DFT results

Cs4Zr9N12 (P-1) / r²SCAN+rVV10 / mean atomic volume 28.8 Å³ per atom
TlAgMg₃Te₅ (P1, triclinic) / hybrid DFT (HSE06) / calculated band gap 1.57 eV
YNi₂Zn₃(10-10) surface (P6/mmm, hexagonal) / RPBE (remark: relaxed again to a volume 9% larger than its try's) / DFT-RPBE adsorption energy E_ads of N -1.27 eV
CsAgBr₂ (Cmcm, orthorhombic) / r²SCAN+rVV10 / magnetic moment 0.00 μB/atom
tin telluride(11-20) surface (R3m, rhombohedral) / r²SCAN+rVV10 / surface formation energy 0.43 J/m^2
Na₂BeSiSe₄(1 1 0) surface (C2, monoclinic) / DFT (r2SCAN) / surface formation energy 0.31 J/m^2
V4SiC3 (P63/mmc) / DFT (r2SCAN) / mean atomic volume 10.1 Å³ per atom
PbSbF₇ (P-1, triclinic) / hybrid DFT (HSE06) / calculated band gap 5.42 eV
Ba₂ThZrO₆ (P2₁/c, monoclinic) / DFT (r2SCAN) / mass density 6.96 g cm⁻³ / energy above the convex hull of competing phases 34 meV atom⁻¹ / cohesive energy 6.85 eV atom⁻¹
Zr₂₇CuC₂₆ (Fm-3m, cubic), no spin / DFT (r2SCAN) / calculated band gap 0.00 eV
Hf3Si4SbTe (Cmcm) / DFT (r2SCAN) / calculated band gap 0.00 eV
KSc₂Zr₂C₃F₂ (R-3m, rhombohedral) / r²SCAN+rVV10 / percentage of total facet area from the dominant form in the equilibrium morphology 81 % / crystal elongation from the Wulff construction 1 / Wadell sphericity of the Wulff polyhedron 0.46